In5Ga3Te4Se4 in Cm, neutral Ga-on-In antisite (site 1 of 5), 48-atom cell | HSE06+D3(BJ) | calculated widest DOS gap near the Fermi level EF: 0.900 eV | calculated electronic gap between occupied and empty levels: 0.900 eV
Ta4ReWMn2 in #25 | BEEF-vdW | heat of formation: -0.24 eV/atom